At the PBEsol level, Ga₆PAs₅ [Cm, no. 8] shows a mh* (harmonic average over directions) of 0.093 m_e.